Computed values

1. cubic Cu₃N, hole carriers: HSE06 with spin–orbit coupling absolute Seebeck coefficient S(T = 300 K) at doping level N = 1e+18 cm⁻³ 374 μV K⁻¹, absolute Seebeck coefficient S(T = 300 K) at doping level N = 1e+19 cm⁻³ 205 μV K⁻¹, absolute Seebeck coefficient S(T = 300 K) at doping level N = 1e+20 cm⁻³ 142 μV K⁻¹, absolute Seebeck coefficient S(T = 300 K) at doping level N = 1e+21 cm⁻³ 58 μV K⁻¹
2. Ag3PTe4 in Pmn21, holes: HSE06 with spin–orbit coupling absolute Seebeck coefficient S(T = 300 K) at doping level N = 1e+18 cm⁻³ 352 μV K⁻¹, absolute Seebeck coefficient S(T = 300 K) at doping level N = 1e+19 cm⁻³ 177 μV K⁻¹, absolute Seebeck coefficient S(T = 300 K) at doping level N = 1e+20 cm⁻³ 59 μV K⁻¹, absolute Seebeck coefficient S(T = 300 K) at doping level N = 1e+21 cm⁻³ 46 μV K⁻¹
3. ZrInAgS₄ in Imma, CB electrons: HSE06 with spin–orbit coupling absolute Seebeck coefficient S(T = 300 K) at doping level N = 1e+18 cm⁻³ -379 μV K⁻¹, absolute Seebeck coefficient S(T = 300 K) at doping level N = 1e+19 cm⁻³ -192 μV K⁻¹, absolute Seebeck coefficient S(T = 300 K) at doping level N = 1e+20 cm⁻³ -62 μV K⁻¹, absolute Seebeck coefficient S(T = 300 K) at doping level N = 1e+21 cm⁻³ -47 μV K⁻¹
4. Ti₂MgO₅ in C2/c, CB electrons: HSE06 with spin–orbit coupling absolute Seebeck coefficient S(T = 300 K) at doping level N = 1e+18 cm⁻³ -680 μV K⁻¹, absolute Seebeck coefficient S(T = 300 K) at doping level N = 1e+19 cm⁻³ -482 μV K⁻¹, absolute Seebeck coefficient S(T = 300 K) at doping level N = 1e+20 cm⁻³ -287 μV K⁻¹, absolute Seebeck coefficient S(T = 300 K) at doping level N = 1e+21 cm⁻³ -118 μV K⁻¹
5. Sr₂NO₆H₃ in P6̄2m, CB electrons: r²SCAN with spin–orbit coupling absolute Seebeck coefficient S(T = 300 K) at doping level N = 1e+18 cm⁻³ -617 μV K⁻¹, absolute Seebeck coefficient S(T = 300 K) at doping level N = 1e+19 cm⁻³ -420 μV K⁻¹, absolute Seebeck coefficient S(T = 300 K) at doping level N = 1e+20 cm⁻³ -228 μV K⁻¹, absolute Seebeck coefficient S(T = 300 K) at doping level N = 1e+21 cm⁻³ -78 μV K⁻¹
6. Zn₄KSb₃O₁₂ in R3, CB electrons: r²SCAN with spin–orbit coupling absolute Seebeck coefficient S(T = 300 K) at doping level N = 1e+18 cm⁻³ -334 μV K⁻¹, absolute Seebeck coefficient S(T = 300 K) at doping level N = 1e+19 cm⁻³ -152 μV K⁻¹, absolute Seebeck coefficient S(T = 300 K) at doping level N = 1e+20 cm⁻³ -42 μV K⁻¹
7. Ga₄SiO₈ in C2/m, CB electrons: r²SCAN with spin–orbit coupling absolute Seebeck coefficient S(T = 300 K) at doping level N = 1e+18 cm⁻³ -348 μV K⁻¹, absolute Seebeck coefficient S(T = 300 K) at doping level N = 1e+19 cm⁻³ -164 μV K⁻¹, absolute Seebeck coefficient S(T = 300 K) at doping level N = 1e+20 cm⁻³ -46 μV K⁻¹
8. BeCdTe₂ in Cm, hole carriers: HSE06 with spin–orbit coupling absolute Seebeck coefficient S(T = 300 K) at doping level N = 1e+18 cm⁻³ 375 μV K⁻¹, absolute Seebeck coefficient S(T = 300 K) at doping level N = 1e+19 cm⁻³ 193 μV K⁻¹, absolute Seebeck coefficient S(T = 300 K) at doping level N = 1e+20 cm⁻³ 74 μV K⁻¹, absolute Seebeck coefficient S(T = 300 K) at doping level N = 1e+21 cm⁻³ 33 μV K⁻¹
9. Ag₂GeTe₃ in Cmc2₁, hole carriers: r²SCAN with spin–orbit coupling (remark: The undoped crystal's own electrons and holes change the coefficient by 10 μV/K or more up to 10¹⁸ per cm³ at 300 K, up to 10¹⁹ at 600 K and up to 10²⁰ at 900 K, and the second set's often at heavier doping and lower temperature too. Those values, of which some even have their sign reversed, hang on the gap, and on giving electrons and holes the same relaxation time. r2SCAN usually makes a gap too narrow. HSE06 gives these bands a gap of 0.44 eV) absolute Seebeck coefficient S(T = 300 K) at doping level N = 1e+18 cm⁻³ 277 μV K⁻¹, absolute Seebeck coefficient S(T = 300 K) at doping level N = 1e+19 cm⁻³ 204 μV K⁻¹, absolute Seebeck coefficient S(T = 300 K) at doping level N = 1e+20 cm⁻³ 97 μV K⁻¹, absolute Seebeck coefficient S(T = 300 K) at doping level N = 1e+21 cm⁻³ 39 μV K⁻¹
10. ZnAs in Pbca, hole carriers: HSE06 with spin–orbit coupling absolute Seebeck coefficient S(T = 300 K) at doping level N = 1e+18 cm⁻³ 412 μV K⁻¹, absolute Seebeck coefficient S(T = 300 K) at doping level N = 1e+19 cm⁻³ 221 μV K⁻¹, absolute Seebeck coefficient S(T = 300 K) at doping level N = 1e+20 cm⁻³ 74 μV K⁻¹
11. ZrScCuS₄ in Imma, hole carriers: r²SCAN with spin–orbit coupling (remark: The undoped crystal's own electrons and holes change the coefficient by 10 μV/K or more up to 10¹⁹ per cm³ at 300 K, up to 10²⁰ at 600 K and up to 10²⁰ at 900 K, and the second set's often at heavier doping and lower temperature too. Those values, of which some even have their sign reversed, hang on the gap, and on giving electrons and holes the same relaxation time. r2SCAN usually makes a gap too narrow. HSE06 gives these bands a gap of 0.74 eV) absolute Seebeck coefficient S(T = 300 K) at doping level N = 1e+18 cm⁻³ 29 μV K⁻¹, absolute Seebeck coefficient S(T = 300 K) at doping level N = 1e+19 cm⁻³ 297 μV K⁻¹, absolute Seebeck coefficient S(T = 300 K) at doping level N = 1e+20 cm⁻³ 165 μV K⁻¹, absolute Seebeck coefficient S(T = 300 K) at doping level N = 1e+21 cm⁻³ 50 μV K⁻¹
12. ZrLi₂F₆ in P3̄1m, hole carriers: HSE06 with spin–orbit coupling (remark: The holes are so heavy that they may hop rather than move in bands, which the calculation assumes) absolute Seebeck coefficient S(T = 300 K) at doping level N = 1e+18 cm⁻³ 872 μV K⁻¹, absolute Seebeck coefficient S(T = 300 K) at doping level N = 1e+19 cm⁻³ 674 μV K⁻¹, absolute Seebeck coefficient S(T = 300 K) at doping level N = 1e+20 cm⁻³ 476 μV K⁻¹, absolute Seebeck coefficient S(T = 300 K) at doping level N = 1e+21 cm⁻³ 283 μV K⁻¹
13. Cs2S3 in Cmc21, electrons: HSE06 with spin–orbit coupling absolute Seebeck coefficient S(T = 300 K) at doping level N = 1e+18 cm⁻³ -478 μV K⁻¹, absolute Seebeck coefficient S(T = 300 K) at doping level N = 1e+19 cm⁻³ -283 μV K⁻¹, absolute Seebeck coefficient S(T = 300 K) at doping level N = 1e+20 cm⁻³ -113 μV K⁻¹, absolute Seebeck coefficient S(T = 300 K) at doping level N = 1e+21 cm⁻³ -27 μV K⁻¹
14. Sr4Ta2O9 in P63/m, electrons: r²SCAN with spin–orbit coupling absolute Seebeck coefficient S(T = 300 K) at doping level N = 1e+18 cm⁻³ -510 μV K⁻¹, absolute Seebeck coefficient S(T = 300 K) at doping level N = 1e+19 cm⁻³ -314 μV K⁻¹, absolute Seebeck coefficient S(T = 300 K) at doping level N = 1e+20 cm⁻³ -140 μV K⁻¹, absolute Seebeck coefficient S(T = 300 K) at doping level N = 1e+21 cm⁻³ -50 μV K⁻¹
15. Bi₃AsTe₆ in R3m, CB electrons: HSE06 with spin–orbit coupling absolute Seebeck coefficient S(T = 300 K) at doping level N = 1e+18 cm⁻³ -55 μV K⁻¹, absolute Seebeck coefficient S(T = 300 K) at doping level N = 1e+19 cm⁻³ -99 μV K⁻¹, absolute Seebeck coefficient S(T = 300 K) at doping level N = 1e+20 cm⁻³ -56 μV K⁻¹
16. AlGaSe₃ in Cc, CB electrons: HSE06 with spin–orbit coupling absolute Seebeck coefficient S(T = 300 K) at doping level N = 1e+18 cm⁻³ -415 μV K⁻¹, absolute Seebeck coefficient S(T = 300 K) at doping level N = 1e+19 cm⁻³ -231 μV K⁻¹, absolute Seebeck coefficient S(T = 300 K) at doping level N = 1e+20 cm⁻³ -89 μV K⁻¹, absolute Seebeck coefficient S(T = 300 K) at doping level N = 1e+21 cm⁻³ -25 μV K⁻¹
17. KH₃FPO₄ in P2₁/c, CB electrons: HSE06 with spin–orbit coupling absolute Seebeck coefficient S(T = 300 K) at doping level N = 1e+18 cm⁻³ -412 μV K⁻¹, absolute Seebeck coefficient S(T = 300 K) at doping level N = 1e+19 cm⁻³ -218 μV K⁻¹, absolute Seebeck coefficient S(T = 300 K) at doping level N = 1e+20 cm⁻³ -71 μV K⁻¹
18. Nb2FePdSn2 in I-42d, holes: r²SCAN with spin–orbit coupling (remark: The undoped crystal's own electrons and holes change the coefficient by 10 μV/K or more up to 10¹⁹ per cm³ at 600 K and up to 10²⁰ at 900 K, and the second set's often at heavier doping and lower temperature too. Those values, of which some even have their sign reversed, hang on the gap, and on giving electrons and holes the same relaxation time. HSE06 gives these bands a gap of 0.81 eV) absolute Seebeck coefficient S(T = 300 K) at doping level N = 1e+18 cm⁻³ 679 μV K⁻¹, absolute Seebeck coefficient S(T = 300 K) at doping level N = 1e+19 cm⁻³ 480 μV K⁻¹, absolute Seebeck coefficient S(T = 300 K) at doping level N = 1e+20 cm⁻³ 282 μV K⁻¹, absolute Seebeck coefficient S(T = 300 K) at doping level N = 1e+21 cm⁻³ 95 μV K⁻¹
19. Ag₂KSbS₄ in I4̄2m, CB electrons: HSE06 with spin–orbit coupling absolute Seebeck coefficient S(T = 300 K) at doping level N = 1e+18 cm⁻³ -327 μV K⁻¹, absolute Seebeck coefficient S(T = 300 K) at doping level N = 1e+19 cm⁻³ -147 μV K⁻¹, absolute Seebeck coefficient S(T = 300 K) at doping level N = 1e+20 cm⁻³ -40 μV K⁻¹
20. InMgCuTe₃ in Cm, CB electrons: r²SCAN with spin–orbit coupling (remark: The undoped crystal's own electrons and holes change the coefficient by 10 μV/K or more up to 10¹⁸ per cm³ at 900 K, and the second set's often at heavier doping and lower temperature too. Those values hang on the gap, and on giving electrons and holes the same relaxation time. r2SCAN usually makes a gap too narrow. HSE06 gives these bands a gap of 1.24 eV) absolute Seebeck coefficient S(T = 300 K) at doping level N = 1e+18 cm⁻³ -252 μV K⁻¹, absolute Seebeck coefficient S(T = 300 K) at doping level N = 1e+19 cm⁻³ -134 μV K⁻¹, absolute Seebeck coefficient S(T = 300 K) at doping level N = 1e+20 cm⁻³ -71 μV K⁻¹
21. MgSn(PO4)2 in C2/m, electrons: HSE06 with spin–orbit coupling absolute Seebeck coefficient S(T = 300 K) at doping level N = 1e+18 cm⁻³ -420 μV K⁻¹, absolute Seebeck coefficient S(T = 300 K) at doping level N = 1e+19 cm⁻³ -228 μV K⁻¹, absolute Seebeck coefficient S(T = 300 K) at doping level N = 1e+20 cm⁻³ -77 μV K⁻¹
22. CaZn(CO3)2 in R-3, electrons: HSE06 with spin–orbit coupling absolute Seebeck coefficient S(T = 300 K) at doping level N = 1e+18 cm⁻³ -504 μV K⁻¹, absolute Seebeck coefficient S(T = 300 K) at doping level N = 1e+19 cm⁻³ -308 μV K⁻¹, absolute Seebeck coefficient S(T = 300 K) at doping level N = 1e+20 cm⁻³ -131 μV K⁻¹, absolute Seebeck coefficient S(T = 300 K) at doping level N = 1e+21 cm⁻³ -33 μV K⁻¹
23. B20 RhGe in P2₁3, hole carriers: HSE06 with spin–orbit coupling absolute Seebeck coefficient S(T = 300 K) at doping level N = 1e+18 cm⁻³ 16 μV K⁻¹, absolute Seebeck coefficient S(T = 300 K) at doping level N = 1e+19 cm⁻³ 17 μV K⁻¹, absolute Seebeck coefficient S(T = 300 K) at doping level N = 1e+20 cm⁻³ 19 μV K⁻¹, absolute Seebeck coefficient S(T = 300 K) at doping level N = 1e+21 cm⁻³ 38 μV K⁻¹
24. FePSe in P2₁/c, CB electrons: r²SCAN with spin–orbit coupling (remark: The undoped crystal's own electrons and holes change the coefficient by 10 μV/K or more up to 10¹⁸ per cm³ at 300 K, up to 10²⁰ at 600 K and up to 10²⁰ at 900 K, and the second set's often at heavier doping and lower temperature too. Those values, of which some even have their sign reversed, hang on the gap, and on giving electrons and holes the same relaxation time. r2SCAN usually makes a gap too narrow. HSE06 gives these bands a gap of 0.94 eV) absolute Seebeck coefficient S(T = 300 K) at doping level N = 1e+18 cm⁻³ -484 μV K⁻¹, absolute Seebeck coefficient S(T = 300 K) at doping level N = 1e+19 cm⁻³ -389 μV K⁻¹, absolute Seebeck coefficient S(T = 300 K) at doping level N = 1e+20 cm⁻³ -201 μV K⁻¹, absolute Seebeck coefficient S(T = 300 K) at doping level N = 1e+21 cm⁻³ -70 μV K⁻¹